Calculations on CoCu$_{2}$ (space group P$\bar{3}$m1) with r2SCAN meta-GGA yield a formation energy from the elements of 0.09 eV per atom.